DFT results

| Crystal | Method | Lowest direct quasiparticle bandgap at the evGW₀ level [eV] | lab value |
|---|---|---|---|
| InP | evGW0 from r2SCAN | 1.51 | band gap = 1.3 eV (300 K) |